At the DFT-PBEsol level, tetragonal ZrMo<sub>2</sub>N<sub>3</sub> (P4/nmm) shows a density of states within about 0.4 eV of the Fermi level of 0.526 states/eV per atom.